reaction Mo((CH3)3CN)2(N(CH3)2)2(g) → Mo(s) + 2 CH3C(CH2)CH3(g) + 2 CH3NCH2(g) + 2 H2(g) + N2(g) by ωB97M-V with measured sublimation enthalpies (remark: this method missed its lab check) => reaction enthalpy at 298 K 1.66 eV
the reaction Co(acac)3(g) + 1/2 Si2H6(g) → CoSi(s) + 9/4 CH3CHCHC(CH3)O(g) + 15/4 CO(g) + 3 H2(g), acac: acetylacetonate by ωB97M(2) with measured sublimation enthalpies and rev-vdW-DF2's formation energy of the solid (remark: the same calculation in ωB97M-V missed its lab check) => reaction enthalpy at 298 K 3.48 eV
reaction [CoCl2]2(g) + 2 SiH2Cl2(g) → Co2Si(s) + SiCl4(g) + 4 HCl(g) by ωB97M(2) with measured sublimation enthalpies and rev-vdW-DF2's formation energy of the solid (remark: the same calculation in ωB97M-V missed its lab check) => reaction enthalpy at 298 K -1.85 eV
reaction Ti(N(CH3)2)3Cp(g) + 13/2 [AlH(CH3)2]2(g) → Al3Ti(s) + Al(CH3)2Cp(g) + 9 Al(CH3)3(g) + 3 HCN(g) + 19/2 H2(g) by ωB97M-V with measured sublimation enthalpies and rev-vdW-DF2's formation energy of the solid (remark: this method missed its lab check) => reaction enthalpy at 298 K 8.16 eV
the reaction Ni(acac)2(g) + 3/2 [Al(N(CH3)2)3]2(g) → NiAl(s) + 2 Al(N(CH3)2)2(acac)(g) + 5 CH3NCH2(g) + 5/2 H2(g), acac: acetylacetonate by ωB97M(2) with measured sublimation enthalpies and rev-vdW-DF2's formation energy of the solid (remark: the same calculation in ωB97M-V missed its lab check) => reaction enthalpy at 298 K 4.92 eV
reaction Ru(C6H6)(chd)(g) + 2 H2(g) → Ru(s) + C6H6(g) + 3 C2H4(g), chd: 1,3-cyclohexadiene by ωB97M(2) with measured sublimation enthalpies (remark: the same calculation in ωB97M-V missed its lab check) => reaction enthalpy at 298 K 0.31 eV
the reaction TaBr5(g) + 7 SiH2Cl2(g) → TaSi2(s) + 5/2 SiHCl3(g) + 5/2 SiH2Br2(g) + 13/2 HCl(g) by CCSD(T) with measured sublimation enthalpies and rev-vdW-DF2's formation energy of the solid => reaction enthalpy at 298 K 2.78 eV
reaction RhF6(g) + 4 [Al(CH3)2Cl]2(g) + 9/2 H2(g) → RhAl(s) + 4 Al(CH3)Cl2(g) + 3 Al(CH3)F2(g) + 9 CH4(g) by ωB97M(2) with measured sublimation enthalpies and rev-vdW-DF2's formation energy of the solid (remark: the same calculation in ωB97M-V missed its lab check) => reaction enthalpy at 298 K -19.43 eV
reaction RhH(PF3)4(g) + 9/4 O2(g) → Rh(s) + 4 POF3(g) + 1/2 H2O(g) by ωB97M(2) with measured sublimation enthalpies (remark: the same calculation in ωB97M-V missed its lab check) => reaction enthalpy at 298 K -10.94 eV
reaction Co(iPr-dad)2(g) + AlI3(g) + 2 H2(g) → CoAl(s) + 4 C2H4(g) + 4 HCN(g) + 3/2 I2(g) + 4 CH4(g), iPr-dad: 1,4-diisopropyl-1,4-diazabutadiene by ωB97M(2) with measured sublimation enthalpies and rev-vdW-DF2's formation energy of the solid (remark: the same calculation in ωB97M-V missed its lab check) => reaction enthalpy at 298 K 6.79 eV
the reaction 1/2 [Ta(CH3O)5]2(g) + 14 AlH(CH3)2(g) → Al3Ta(s) + 5 Al(CH3O)(CH3)2(g) + 6 Al(CH3)3(g) + 7 H2(g) by ωB97M-V with measured sublimation enthalpies and rev-vdW-DF2's formation energy of the solid (remark: this method missed its lab check) => reaction enthalpy at 298 K -7.17 eV
reaction of gaseous PtCl2(CO)2 with 3 SiH2Cl2(g) to give solid PtSi, 2 SiCl4(g), 2 CO(g) and 3 H2(g) by ωB97M(2) with measured sublimation enthalpies and rev-vdW-DF2's formation energy of the solid (remark: the same calculation in ωB97M-V missed its lab check) => reaction enthalpy at 298 K -2.68 eV
reaction IrCl(CO)3(g) + SiH3CH3(g) → IrSi(s) + 3 CO(g) + H2(g) + CH3(g) + HCl(g) by ωB97M(2) with measured sublimation enthalpies and rev-vdW-DF2's formation energy of the solid (remark: the same calculation in ωB97M-V missed its lab check) => reaction enthalpy at 298 K 2.43 eV
reaction TiCl4(g) + 5/2 SiHCl3(g) + 3/2 H2(g) → TiSi(s) + 3/2 SiCl4(g) + 11/2 HCl(g) by ωB97M-V with measured sublimation enthalpies and rev-vdW-DF2's formation energy of the solid (remark: this method missed its lab check) => reaction enthalpy at 298 K 3.24 eV
reaction 3 RhCp(CO)2(g) + 2 Si2H6(g) → Rh3Si4(s) + 3 CpH(g) + 6 CO(g) + 9/2 H2(g) by ωB97M(2) with measured sublimation enthalpies and rev-vdW-DF2's formation energy of the solid (remark: the same calculation in ωB97M-V missed its lab check) => reaction enthalpy at 298 K -2.94 eV
reaction Ir(C2H4)2(acac)(g) + 16 H2O(g) → Ir(s) + 9 CO2(g) + 47/2 H2(g), acac: acetylacetonate by ωB97M-V with measured sublimation enthalpies (remark: this method missed its lab check) => reaction enthalpy at 298 K 6.45 eV